When a freestanding ZrO$_{2}$ membrane with (010) faces and 6 cation layers, derived from the polar oIII polymorph (Pca2_1) (polar axis c, 2×1 cell, bare, doped with 1 Sr for Zr and 1 O vacancy per 54 Å² cell, dopants in the outermost cation layer) is calculated with LDA on r²SCAN+rVV10 geometries (remark: the same calculation in r2SCAN+rVV10 missed its lab check; includes a rearrangement of a face with the dopants in the middle), the segregation energy relative to the film centre, negative if favourable is -0.748 eV per Sr.